First-principles data

- AgSn2Te4 [R-3m]: r²SCAN+rVV10 imaginary part of the dielectric constant due to interband transitions at 0.5 eV 51, imaginary part of the dielectric constant due to interband transitions at 0.75 eV 27, imaginary part of the dielectric constant due to interband transitions at 1 eV 16, imaginary part of the dielectric constant due to interband transitions at 1.25 eV 15, imaginary part of the dielectric constant due to interband transitions at 1.5 eV 17, imaginary part of the dielectric constant due to interband transitions at 2 eV 13
- Ca3Ni6Sb5 [Pmmn]: r2SCAN Fermi-level DOS including spin-orbit effects 0.59 per eV per atom
- Li8PoSb2 [Immm]: r2SCAN computed bandgap 1.32 eV
- AuCsPuTe3 [P2_1/m]: r²SCAN+rVV10 Au–Te nearest-neighbor distance 2.73 angstrom, Pu–Te nearest-neighbor distance 3.04 angstrom, Cs–Te nearest-neighbor distance 3.80 angstrom